* ZnS(10-10) (space group P63mc), top layer Zn5S5, then Zn6S6, from the bulk band edges: DFT (r2SCAN) valence band maximum below the vacuum level 6.54 eV; vs experiment: ZnS (phase not stated): ionisation energy = 7.5 eV
* BaMg(CO3)2 (space group R-3m), (10-14) surface, ending in O over 2 O, from the bulk band edges: hybrid DFT (HSE06) valence band maximum below the vacuum level 7.07 eV
* double perovskite NbTmBa2O6(100), top layer O, then 2 Ba, from the bulk band edges: DFT (r2SCAN) (remark: 4f levels left out) valence band maximum below the vacuum level 4.22 eV
* BaTi8O16 (space group P-1), (010) surface, ending in half a plane of Ba over 2 O, from the bulk band edges: hybrid DFT (HSE06) valence band maximum below the vacuum level 3.92 eV
* C4H7N8NaO3(001) (space group P-1), top layer O, then NaH, from the bulk band edges: r2SCAN+rVV10 valence band maximum below the vacuum level 6.88 eV
* NbCrBa2O6(10-10) (space group P63/mmc), top layer a half layer of O, then Ba3Nb2O2, from the bulk band edges: hybrid DFT (HSE06) valence band maximum below the vacuum level 6.12 eV
* Ga2Ag2TeSe3(110) (space group C2), top layer Ag, then Se, from the bulk band edges: r2SCAN+rVV10 valence band maximum below the vacuum level 5.51 eV
* rhombohedral TiBaO3(10-10), top layer a half layer of O, then BaTiO, from the bulk band edges: hybrid DFT (HSE06) valence band maximum below the vacuum level 7.01 eV
* Ag2SiTe3(001) (space group P21/c), top layer Ag, then Te, from the bulk band edges: hybrid DFT (HSE06) valence band maximum below the vacuum level 5.11 eV
* Ta6Mg3O11(01-11) (space group P-3m1), top layer Mg, then Ta, from the bulk band edges: hybrid DFT (HSE06) valence band maximum below the vacuum level 2.64 eV
* V2Ca2O7(110) (space group P-1), top layer 2 O, then Ca, from the bulk band edges: hybrid DFT (HSE06) valence band maximum below the vacuum level 8.23 eV
* Ti2CaF10(10-2) (space group C2), top layer F, then F and CaTi2F6, from the bulk band edges: hybrid DFT (HSE06) valence band maximum below the vacuum level 11.33 eV